First-principles data

At the PBEsol+SOC level, TiCu$_2$ [#227] shows a density of states within about 0.4 eV of the Fermi level of 1.140 states/eV per atom, a largest spin moment on one atom of 1.090 μB and a largest orbital moment on one atom, in size of 0.012 μB. According to DFT-HSE06, SrPb$_3$ [#221] has a density of states within about 0.4 eV of the Fermi level of 0.331 states/eV per atom. At the BEEF-vdW level, GdAu$_2$Si$_2$(100) surface [#139] (8.5 Å thin film) shows a net magnetic moment of 1.41 μB per atom. According to DFT (LDA), the (110) surface of CoPt3 [Pmmm] (6.6 Å film) has a density of states within about 0.2 eV of the Fermi level of 1.586 states/eV per atom and a largest spin moment on one atom of 2.000 μB.